At the r2SCAN level, an O atom (bonded to 3 In and 1 Zn; 2.62 Å from the defect) at an O vacancy holding one H (charge -1; as H on metal; the missing O was bonded to 3 In and 1 Zn; nearest metals In at 1.7 Å, Zn at 2.1 Å, In at 2.5 Å, In at 2.6 Å and In at 3.4 Å) in amorphous InGaZnO_x (In/Ga/Zn molar ratio 5/1/3) (remark: not checked against measurements; a learned potential made the glass; it may ionize in a larger cell; metals trap two of the electrons, and in HSE06 such forms are almost never as stable as charge +1; without the cell's charged background, about 0.2 eV higher per unit of positive charge; with the core hole its sign may differ) shows an initial-state O 1s core-level binding energy shift relative to the O average in the defect-free film of -0.25 eV and a defect-induced initial-state shift in the O 1s binding energy of the same atom of -0.32 eV.
At the scalar-relativistic ωB97M-V level, an isolated pair of neutral Te and Bi atoms (lowest electronic state found, relative to the separate atoms) (remark: not checked against measurements; lacks spin-orbit coupling, which matters here) shows an interaction energy at a separation of 2 Å of 3.999 eV, an interaction energy at a separation of 2.2 Å of -0.235 eV and an interaction energy at a separation of 2.4 Å of -1.895 eV.
According to RPBE on rescaled r²SCAN geometries, rhodium metal in Fm-3m, cubic (remark: not checked against measurements) has an area-normalized bulk ballistic conductance G$_{bal}$/A along [1-21] at 300 K of 2.26 ×10¹⁵ S/m².
At the r²SCAN+rVV10 level, gadolinium-doped AlN, hexagonal BN-like polymorph with planarity enforced, 8.33% cation-site doping (clamped to the wurtzite phase's (0001) plane at -1% biaxial strain, one quasi-random Al44Gd4N48 cell) shows an average Bader charge of Al of 2.52 e, an average Bader charge of Gd of 1.83 e and an average Bader charge of N of -2.46 e.
According to LAK + Landauer transport, C at 3.4 atoms per nm² sandwiched by CsCl-type NiAl(110) on either side (listed from the bottom up, close-packed rows parallel) (remark: the same calculation in r2SCAN missed its lab check on sharp joins of pure metals; an idealized interface) has a Sharvin-corrected specific resistance of 0.336 fΩ m², an electron reflection coefficient R (mean) of 25.6 % and a Landauer conductance per unit cross-sectional area of 0.7621 ×10¹⁵ S/m².
According to LDA, perovskite SrSnO3 ((001) film at -1% biaxial strain, space group P21/m, pseudocubic axes a ≤ b) (remark: the same calculation in r2SCAN+rVV10 missed its lab check; r2SCAN+rVV10 missed a lab check of how strain shifts anatase's soft mode) has a soft-mode frequency ω$_s$ in the a direction of 160 cm-1, a soft-mode wavenumber along b of 151 cm-1, a c-axis soft-mode frequency of 165 cm-1, a ratio of the soft-mode dielectric strength to the ionic permittivity along a of 0.17, a fractional soft-mode contribution to ε$_{ion}$ along b of 0.29 and a soft-mode dielectric strength normalised to the sum over all polar phonons (E ∥ c) of 0.11.
At the PBEsol at r²SCAN's lattice level, Bi on Si's site next to interstitial N in diamond cubic Si in Fd-3m (charge 0, Cs symmetry) shows a ⟨d(N–Si)⟩ (defect N, 3 neighbors, 64-site cell, 1 k-point) of 1.741 Å.
At the r²SCAN-D4//ωB97X-D3(BJ) level, the gas-phase dissociation TiHF → TiH + F (remark: not checked against measurements) shows a BDE(0 K) of 6.32 eV.
At the ωB97M-V/SMD//B3LYP-D4 level, the first transition state in the aqueous cleavage of the Si-O bond of SiF3-OH by acid hydrolysis with H3O⁺ (3 further explicit waters, etchant at 1 mol/L, associative path; at this point: Si-O forms) shows a Wiberg index of the scissile Si–O bond to the leaving group of 0.79, an IAO partial charge of the central Si of 2.07 e, an IAO atomic charge on the departing O atom of -0.90 e and a Wiberg index of the developing Si···O bond of 0.24.
At the PBE0-D3(BJ)//ωB97X-D3(BJ) level, the protolytic ligand substitution of TiI4(g) with (CH3)3CNH2(g) that produces Ti((CH3)3CNH)I3(g) and releases HI(g) (remark: the same calculation in ωB97M-V missed its lab check on transition metals' reaction enthalpies) shows a ΔH$_{rxn}$ at 298 K of 30.0 kJ mol⁻¹.
At the rev-vdW-DF2//r²SCAN+rVV10 level, the etch step (*Ge)3GeH + HF(g) + H2O(g) → (*Ge)3GeF + H2(g) + H2O(g) (HF replacing H, with H2O as the proton's relay) on Ge(111) with a single hydrogen atom chemisorbed on each first-layer germanium atom (1.25 nm² cell) (remark: r2SCAN+rVV10 missed its lab check on barriers) shows a barrier height ΔE‡ above the adsorbed pre-reaction complex of 1.23 eV, an E$_{TS}$ (relative to separated reactants) of 0.59 eV and a backward barrier from the surface-bound products of 1.36 eV.
At the transition-state theory with Eckart tunneling on ωB97M-V//ωB97X-D3(BJ) level, the gas-phase ligand exchange Cu(iPr-amd) + SiH2Cl2 → CuCl + SiH2ClN(C(CH3)(NCH(CH3)2))(CH(CH3)2) (iPr-amd: N,N'-diisopropylacetamidinate) (remark: not checked against measurements; a lower saddle may exist; overstated, as the saddle lies below the reactants; the pair may be trapped as a complex) shows a log10 P$_{rxn}$ (per collision, T = 100 °C, high-pressure limit) of -1.4, a log10 P$_{rxn}$ (per collision, T = 200 °C, high-pressure limit) of -2.5, a log10 P$_{rxn}$ (per collision, T = 300 °C, high-pressure limit) of -3.3 and a log10 P$_{rxn}$ (per collision, T = 400 °C, high-pressure limit) of -3.8.